GGA-PBEsol gives rhombohedral rubidium tin phosphide (Rb4SnP2) (space group R-3m, rhombohedral) an electronic DOS in a window of about ±0.2 eV centered on the Fermi energy of 1.219 states/eV per atom, a polycrystalline shear modulus in the Voigt-Reuss-Hill approximation of 5.92 GPa, a Young's modulus (Voigt–Reuss–Hill average) of 15.17 GPa, an elastic stiffness constant C11 of 24.72 GPa, an elastic stiffness constant C12 of 10.51 GPa and an elastic stiffness constant C13 of 6.37 GPa.

vdW-DF-cx gives orthorhombic dititanium monoxide (Ti2O) (space group Cmcm, orthorhombic) an electronic DOS in a window of about ±0.2 eV centered on the Fermi energy of 0.421 states/eV per atom.